First-principles data

crystal; symmetry; system; theory; remark; result
Al3Ti; I4/mmm; free-standing 1.07 nm thick (001) film, D022 structure, 5 atomic layers, both faces Al-terminated, 300 K, current along [010]; RPBE on rescaled r2SCAN geometries; not checked against measurements; "ballistic Landauer conductance per width 5.94 G₀/nm; specific ballistic conductance Gb/A 0.425 ×10¹⁵ S/m²; ballistic conductance per unit area relative to bulk 0.791; σ/σ_bulk in the constant relaxation time approximation with τ = τ_bulk 0.569"
Rh; Fm-3m; suspended (110)-oriented film, 0.67 nm in thickness,, 5 atomic layers, with 9.8 N atoms/nm² adsorbed in an ordered layer on the top face, 300 K, current along [1-10]; PBEsol on rescaled r2SCAN geometries; "not checked against measurements; functionals differ widely on its moments"; "ballistic Landauer conductance per width 11.9 G₀/nm; specific ballistic conductance Gb/A 1.38 ×10¹⁵ S/m²; ballistic conductance per unit area relative to bulk 0.594; σ/σ_bulk in the constant relaxation time approximation with τ = τ_bulk 0.319; ballistic conductance relative to the clean film along the same crystal direction 0.743"
Nb; Im-3m; free-standing 1.15 nm thick (111) film, 12 atomic layers, 300 K, current along [1-21]; PBEsol + non-self-consistent spin-orbit coupling on rescaled r2SCAN geometries; "not checked against measurements; functionals differ widely on its moments"; "ballistic conductance per unit width for a Fermi level shift of -0.2 eV 12.1 G₀/nm; ballistic conductance per unit width for a Fermi level shift of -0.1 eV 8.33 G₀/nm; ballistic conductance per unit width for a Fermi level shift of +0.1 eV 7.69 G₀/nm; ballistic conductance per unit width for a Fermi level shift of +0.2 eV 8.41 G₀/nm"
Ru-Al compound RuAl; Pm-3m; suspended (100)-oriented film, 0.75 nm in thickness,, 5 atomic layers, both faces Al-terminated, with 5.6 H atoms/nm² adsorbed in an ordered layer on the top face, 300 K, current along [011]; PBEsol on rescaled r2SCAN geometries; not checked against measurements; "ballistic conductance per unit width for a Fermi level shift of -0.2 eV 7.43 G₀/nm; ballistic conductance per unit width for a Fermi level shift of -0.1 eV 5.99 G₀/nm; ballistic conductance per unit width for a Fermi level shift of +0.1 eV 4.79 G₀/nm; ballistic conductance per unit width for a Fermi level shift of +0.2 eV 4.63 G₀/nm"
NiSi2 (nickel silicide); Fm-3m; suspended (111)-oriented film, 1.86 nm in thickness,, 18 atomic layers, both faces Si-terminated and cut 0.78 Å above the next Ni layer, 300 K, current along [10-1]; PBEsol on rescaled r2SCAN geometries; not checked against measurements; "ballistic Landauer conductance per width 12.5 G₀/nm; specific ballistic conductance Gb/A 0.517 ×10¹⁵ S/m²; ballistic conductance per unit area relative to bulk 0.886; σ/σ_bulk in the constant relaxation time approximation with τ = τ_bulk 0.649"
Ir; Fm-3m; suspended (100)-oriented film, 0.77 nm in thickness,, 4 atomic layers, with 6.7 N atoms/nm² adsorbed in an ordered layer on the top face, 300 K, current along [011]; r2SCAN; not checked against measurements; "ballistic Landauer conductance per width 11.4 G₀/nm; specific ballistic conductance Gb/A 1.14 ×10¹⁵ S/m²; ballistic conductance per unit area relative to bulk 0.570; σ/σ_bulk in the constant relaxation time approximation with τ = τ_bulk 0.396; ballistic conductance relative to the clean film along the same crystal direction 0.515"
Ru; P63/mmc; free-standing 1.07 nm thick (0001) film, 5 atomic layers, with 7.9 F atoms/nm² adsorbed in an ordered layer on the top face, 300 K, current along [1-100]; r2SCAN; not checked against measurements; "ballistic conductance per unit width for a Fermi level shift of -0.2 eV 18.2 G₀/nm; ballistic conductance per unit width for a Fermi level shift of -0.1 eV 20.0 G₀/nm; ballistic conductance per unit width for a Fermi level shift of +0.1 eV 21.1 G₀/nm; ballistic conductance per unit width for a Fermi level shift of +0.2 eV 21.2 G₀/nm"
MoP (molybdenum phosphide); P-6m2; suspended (10-10)-oriented film, 1.68 nm in thickness,, 12 atomic layers, unlike faces with the top one P-terminated, 300 K, current along [1-210]; RPBE on rescaled r2SCAN geometries; not checked against measurements; "ballistic Landauer conductance per width 11.3 G₀/nm; specific ballistic conductance Gb/A 0.518 ×10¹⁵ S/m²; ballistic conductance per unit area relative to bulk 0.857; σ/σ_bulk in the constant relaxation time approximation with τ = τ_bulk 0.609"